Calculated properties

## Ir (Fm-3m), Au on Ir's site
r2SCAN meta-GGA results
relaxation volume in a 216-site supercell: 3.1 Å^3
distance from the point-defect atom to the closest iridium atom: 2.76 angstrom
net atomic charge of the Au defect atom from Bader analysis: -0.12 e

## bixbyite In2O3 (Ia-3), interstitial H, in its lowest form at each charge
r2SCAN meta-GGA results
remark: not checked against measurements
relaxation volume in charge state +1 with the Fermi level at the valence band maximum: 3.8 Å^3
relaxation volume (charge state +1, electron reservoir at the CBM): 9.2 Å^3
lower bound over defect orientations of the formation energy change per unit tensile biaxial strain in the (001) plane, charge +1, Fermi level at VBM: -54 meV/%
maximum dE_f/dε over defect orientations for biaxial tensile strain in the (001) plane, q = +1, EF at the VBM: -13 meV/%
strain sensitivity of the defect formation energy under [110] uniaxial tensile stress, signed minimum over orientations (q = +1, Fermi level at VBM): -20 meV/%
formation energy change per unit tensile strain under [110] uniaxial stress, highest value over orientations, q = +1, EF at the valence band maximum: 1 meV/%

## cubic diamond (C), arsenic–aluminum defect pair (AsC–AlC), lowest-energy structure taken separately for each charge
r2SCAN meta-GGA results
remark: the pair may not be bound
relaxation volume in charge state +1 with the Fermi level at the valence band maximum: 19.1 Å^3
relaxation volume (charge state +1, electron reservoir at the CBM): 19.9 Å^3
∂E^f/∂ε_biax, (001) plane, tensile ε > 0, q = +1, EF = VBM: -958 meV/%
strain sensitivity of the defect formation energy under [110] uniaxial tensile stress, signed minimum over orientations (q = +1, Fermi level at VBM): -589 meV/%
formation energy change per unit tensile strain under [110] uniaxial stress, highest value over orientations, q = +1, EF at the valence band maximum: -356 meV/%

## CuAl₂ (I4/mcm, No. 140), interstitial phosphorus atom (Pᵢ), ground-state configuration, P adjacent to 4 Al
r2SCAN meta-GGA results
remark: rough, from a coarse k-mesh
relaxation volume ΔV_rel: 23.8 Å^3

## C54 TiSi₂, arsenic-for-silicon substitution (AsSi)
r2SCAN meta-GGA results
remark: not checked against measurements
relaxation volume ΔV_rel: 2.4 Å^3
slope of the defect formation energy versus biaxial strain in the (001) plane (tensile positive): -47 meV/%
slope of defect formation energy vs. axial tensile strain, uniaxial stress in the [100] direction: -22 meV/%

## ZrSi₂ (Cmcm, No. 63), boron-for-silicon substitution (BSi), Si (4c), 1NN: Si, 2.60 Å
r2SCAN meta-GGA results
relaxation volume in a 216-site supercell: -7.1 Å^3
distance from the point-defect atom to the closest silicon atom: 2.45 angstrom
net atomic charge of the B defect atom from Bader analysis: -0.87 e

## monoclinic ZrO₂ (P2₁/c, No. 14), sulfur-for-oxygen substitution (SO), lowest-energy structure taken separately for each charge
HSEsol results
remark: not checked against measurements
relaxation volume ΔV_rel of the 0 charge state: 0.8 Å^3
dE_f/dε for biaxial strain in the (001) plane, tension positive, q = 0: -263 meV/%
strain coefficient of the formation energy for uniaxial stress along [100], tension positive, charge state q = 0: 10 meV/%

## CoSi (P2₁3, No. 198), zirconium-for-silicon substitution (ZrSi)
r2SCAN meta-GGA results
relaxation volume in a 216-site supercell: 12.1 Å^3
distance from the point-defect atom to the closest cobalt atom: 2.47 angstrom
net atomic charge of the Zr defect atom from Bader analysis: 1.49 e

## beta-Si₃N₄, rhenium-for-silicon substitution (ReSi), lowest-energy structure taken separately for each charge
r2SCAN meta-GGA results
remark: not checked against measurements
relaxation volume ΔV_rel of the 0 charge state: 8.0 Å^3

## TiSi (Pnma, No. 62), V_Si–O complex, oxygen with 5 Ti in its first coordination shell
r2SCAN meta-GGA results
remark: rough, from a coarse k-mesh
relaxation volume ΔV_rel: -4.2 Å^3

## ferroelectric orthorhombic HfO₂, tantalum-for-hafnium substitution (TaHf), lowest-energy structure taken separately for each charge
r2SCAN meta-GGA results
remark: not checked against measurements
relaxation volume in charge state -1 with the Fermi level at the valence band maximum: 1.5 Å^3
relaxation volume (charge state -1, electron reservoir at the CBM): -0.3 Å^3

## NiAl (Pm3̄m, No. 221), interstitial nitrogen atom (Nᵢ), ground-state configuration, N adjacent to 2 Ni and 4 Al
r2SCAN meta-GGA results
remark: rough, from a coarse k-mesh
relaxation volume ΔV_rel: 8.8 Å^3

## 3C-SiC (F4̄3m, No. 216), manganese-for-silicon substitution (MnSi), lowest-energy structure taken separately for each charge
DD-r²SCAN results
remark: not checked against measurements
relaxation volume in charge state -1 with the Fermi level at the valence band maximum: 5.1 Å^3
relaxation volume (charge state -1, electron reservoir at the CBM): 5.5 Å^3
lower bound over defect orientations of the formation energy change per unit tensile biaxial strain in the (001) plane, charge -1, Fermi level at VBM: -182 meV/%
maximum dE_f/dε over defect orientations for biaxial tensile strain in the (001) plane, q = -1, EF at the VBM: -61 meV/%
strain sensitivity of the defect formation energy under [110] uniaxial tensile stress, signed minimum over orientations (q = -1, Fermi level at VBM): -97 meV/%
formation energy change per unit tensile strain under [110] uniaxial stress, highest value over orientations, q = -1, EF at the valence band maximum: -32 meV/%

## CuAl (C2/m), Al vacancy, the 4i Al site whose nearest neighbor is Cu at 2.50 Å, cell with β = 125°
r2SCAN meta-GGA results
relaxation volume in a 240-site supercell: -4.2 Å^3
vacancy-to-nearest-Cu distance: 2.48 angstrom

## α-Al₂O₃ (R3̄c, No. 167), vacancy–germanium defect pair (VO–GeAl), lowest-energy structure taken separately for each charge
DD-r²SCAN results
remark: not checked against measurements
relaxation volume in charge state +1 with the Fermi level at the valence band maximum: 0.9 Å^3
relaxation volume (charge state +1, electron reservoir at the CBM): 9.0 Å^3
∂E^f/∂ε_biax, (001) plane, tensile ε > 0, q = +1, EF = VBM: 63 meV/%
strain sensitivity of the defect formation energy under [100] uniaxial tensile stress, signed minimum over orientations (q = +1, Fermi level at VBM): -25 meV/%
formation energy change per unit tensile strain under [100] uniaxial stress, highest value over orientations, q = +1, EF at the valence band maximum: 62 meV/%

## rutile SnO₂, nitrogen-for-oxygen substitution (NO), lowest-energy structure taken separately for each charge
HSE06 hybrid DFT results
remark: not checked against measurements
relaxation volume ΔV_rel of the 0 charge state: 3.0 Å^3

## fluorite-type CoSi₂ (Fm3̄m, No. 225), interstitial helium atom (Heᵢ), lowest-energy state along the hop path
DFT (PBEsol) results
remark: not checked against measurements
relaxation volume ΔV_rel: 3.4 Å^3

## HfSi₂ (Cmcm, No. 63), hafnium self-interstitial (Hfᵢ)
r2SCAN meta-GGA results
remark: another form may be the real one
relaxation volume in a 216-site supercell: 28.3 Å^3
distance from the point-defect atom to the closest silicon atom: 2.62 angstrom
net atomic charge of the Hf defect atom from Bader analysis: 0.90 e

## Al₃Sc (Pm3̄m, No. 221), substitutional Nb on the Al sublattice at an anti-phase boundary on (111), R = 1/2[11̄0]
r²SCAN (VASP) results
defect relaxation volume away from the fault, in the bulk-like region: 6.9 Å^3

## Cu (Fm3̄m, No. 225), substitutional argon atom (ArCu)
r2SCAN meta-GGA results
relaxation volume in a 216-site supercell: 14.8 Å^3
distance from the point-defect atom to the closest copper atom: 2.67 angstrom
net atomic charge of the Ar defect atom from Bader analysis: -0.15 e

## alpha-W, substitutional platinum atom (PtW)
RPBE results
remark: the same calculation in PBEsol missed its lab check
relaxation volume ΔV_rel: 0.0 Å^3
slope of the defect formation energy versus biaxial strain in the (110) plane (tensile positive): 0 meV/%
slope of defect formation energy vs. axial tensile strain, uniaxial stress in the [100] direction: 0 meV/%

## cubic TiC, iron-for-titanium substitution (FeTi)
r2SCAN meta-GGA results
remark: not checked against measurements
relaxation volume ΔV_rel: -3.3 Å^3
local magnetic moment on the solute atom: 2.3 Bohr magnetons
defect-induced change in total magnetic moment: 2.5 Bohr magnetons
slope of the defect formation energy versus biaxial strain in the (001) plane (tensile positive): 81 meV/%
slope of defect formation energy vs. axial tensile strain, uniaxial stress in the [100] direction: 33 meV/%

## MgO (Fm-3m), P on O's site, in its lowest form at each charge
r2SCAN meta-GGA results
remark: not checked against measurements
relaxation volume ΔV_rel of the 0 charge state: 20.9 Å^3

## hexagonal La₂O₃, oxygen–aluminum defect pair (Oᵢ–Al(La)), lowest-energy structure taken separately for each charge
r2SCAN meta-GGA results
remark: the pair may not be bound; not checked against measurements
relaxation volume ΔV_rel of the 0 charge state: -3.7 Å^3
dE_f/dε for biaxial strain in the (001) plane, tension positive, q = 0: 200 meV/%
strain derivative of the defect formation energy for uniaxial stress along [100] (tensile strain positive), charge state 0, minimum over defect orientations: -34 meV/%
strain derivative of the defect formation energy for uniaxial stress along [100] (tensile strain positive), charge state 0, maximum over defect orientations: 74 meV/%

## α-Ti (P6₃/mmc, No. 194), substitutional tantalum atom (TaTi)
RPBE results
remark: the same calculation in PBEsol missed its lab check
relaxation volume ΔV_rel: 1.0 Å^3
slope of the defect formation energy versus biaxial strain in the (001) plane (tensile positive): 5 meV/%
slope of defect formation energy vs. axial tensile strain, uniaxial stress in the [100] direction: 1 meV/%

## HfSiO₄ (I4₁/amd, No. 141), vacancy–fluorine defect pair (VO–FO), lowest-energy structure taken separately for each charge
r2SCAN meta-GGA results
remark: not checked against measurements
relaxation volume in charge state +1 with the Fermi level at the valence band maximum: -2.8 Å^3
relaxation volume (charge state +1, electron reservoir at the CBM): 1.2 Å^3
∂E^f/∂ε_biax, (001) plane, tensile ε > 0, q = +1, EF = VBM: 44 meV/%
strain sensitivity of the defect formation energy under [100] uniaxial tensile stress, signed minimum over orientations (q = +1, Fermi level at VBM): -14 meV/%
formation energy change per unit tensile strain under [100] uniaxial stress, highest value over orientations, q = +1, EF at the valence band maximum: 55 meV/%

## beta-Ga₂O₃, magnesium–carbon defect pair (MgGa–CO), lowest-energy structure taken separately for each charge
r2SCAN meta-GGA results
remark: the pair may not be bound; not checked against measurements
relaxation volume in charge state -1 with the Fermi level at the valence band maximum: 9.1 Å^3
relaxation volume (charge state -1, electron reservoir at the CBM): 1.9 Å^3
∂E^f/∂ε_biax, (001) plane, tensile ε > 0, q = -1, EF = VBM: -308 meV/%
first derivative of the defect formation energy with respect to tensile strain, [100] uniaxial stress, q = -1, Fermi level pinned at the top of the valence band: -138 meV/%

## Ni₃Si (Pm3̄m, No. 221), silicon vacancy (VSi)
r2SCAN meta-GGA results
remark: it's magnetic in only some functionals
relaxation volume in a 216-site supercell: -3.0 Å^3
vacancy-to-nearest-Ni distance: 2.44 angstrom

## HfAl (Cmcm, No. 63), interstitial nitrogen atom (Nᵢ)
r2SCAN meta-GGA results
relaxation volume in a 192-site supercell: 1.3 Å^3
distance from the point-defect atom to the closest aluminum atom: 2.07 angstrom

## Al (Fm-3m), Ni on Al's site at the intrinsic stacking fault on (111)
r²SCAN (VASP) results
defect relaxation volume away from the fault, in the bulk-like region: -8.7 Å^3

## Ge-I, substitutional tantalum atom (TaGe), lowest-energy structure taken separately for each charge
HSE06 hybrid DFT results
relaxation volume in charge state -1 with the Fermi level at the valence band maximum: 10.1 Å^3
relaxation volume (charge state -1, electron reservoir at the CBM): 2.0 Å^3
∂E^f/∂ε_biax, (001) plane, tensile ε > 0, q = -1, EF = VBM: -60 meV/%
first derivative of the defect formation energy with respect to tensile strain, [110] uniaxial stress, q = -1, Fermi level pinned at the top of the valence band: -29 meV/%

## ScSi (Cmcm, No. 63), chlorine displaced off-center from the scandium lattice site
r2SCAN meta-GGA results
relaxation volume in a 192-site supercell: 7.5 Å^3
distance from the point-defect atom to the closest silicon atom: 2.23 angstrom
Cl defect-atom offset from the site center, Δr: 1.08 angstrom
net atomic charge of the Cl defect atom from Bader analysis: -0.90 e